Simulation summary

crystal & system & method & remark & onset of the O K-edge absorption (where the cross-section reaches 0.25 Mb) [eV] & centroid of the O K-edge absorption (over 528 to 548 eV) [eV] & peak energy of the O K-edge absorption (1st of 2 peaks) [eV] & peak energy of the O K-edge absorption (2nd of 2 peaks) [eV] \\
\hline
amorphous InGaZnO_x (In/Ga/Zn molar ratio 3/1/2) & O atom (neighbours Zn at 1.87 Å (which has 4 O), Ga at 1.97 Å (5 O), In at 2.13 Å (6 O), In at 2.34 Å (7 O)), pristine, quenched model 6, 1 eV broadening, energies calibrated against the measured ZnO peak & LAK with a full core hole on r2SCAN geometries & such values missed their lab check; a learned potential made the glass & 532.15 & 539.01 & 534.2 & 544.0 \\